DFT results

HSE06 run on alpha-iron tetraphosphide finished: electronic contribution to the dielectric constant = 13.3, RI = 3.65, birefringence δ = 0.068, optical reflectivity at photon energies below Eg = 0.325, electronic polarizability αe = 13.8 Å³ per formula unit
r2SCAN+U+rVV10 and HSE06 run on C3H3LiMnO6 (P213) finished: ν of the strongest IR band = 1607 cm^-1, maximum IR mode intensity = 2399 km/mol, infrared intensity sum = 7026 km/mol, highest infrared-active longitudinal optical mode frequency = 2920 cm^-1
r2SCAN run on alumina (C2/m), temp. 600 K finished: cubic-to-harmonic force ratio in percent at classical thermal displacements = 16, four-phonon share of heat-carrying phonon scattering in per cent = 4, coherence contribution to lattice thermal conductivity in percent = 12
r2SCAN+U run on F6GaMo (R-3), temp. 300 K finished: median MFP of heat-carrying phonons = 32 nm, median speed of heat-carrying phonons = 3.5 km/s, τ_median of heat-conducting phonons = 9.3 ps